HSE06 run on PtAu (Pm-3m) (remark: without LO-TO splitting) finished: highest phonon wavenumber at q = 0 (without LO–TO splitting) = 156 1/cm